{"formula": "wurtzite GaN", "sg": "P6₃mc", "case": "Mn_Ga-F_N, charge +2, spin 2, about Cs symmetry, nucleus: Mn with 3 N at 1.90 to 1.92 Å and 1 F at 2.29 Å, part of the defect and with the most spin", "xc": "DD-PBE0 on HSE06 geometries", "remark": "not checked against measurements", "quadrupole coupling eQVzz/h of ⁵⁵Mn [MHz]": -81.6}
{"formula": "tetragonal rutile SnO₂", "case": "Mn_Sn defect, charge 0, spin 3/2, about D2h symmetry, nucleus: Mn with 6 O at 1.94 to 1.96 Å, part of the defect and with the most spin", "xc": "HSE", "remark": "not checked against measurements", "quadrupole coupling eQVzz/h of ⁵⁵Mn [MHz]": -7.71, "field-gradient asymmetry η": 0.83}